Calculated properties

DFT-HSE06 gives Ni10Au2In3Co (Pmmm) (remark: doubtful: it includes the strain energy of another functional's geometry) a ΔE_mix vs. I4/mmm Ni5AuIn2 and I4/mmm Ni5AuCo2 of 2.740 meV/atom.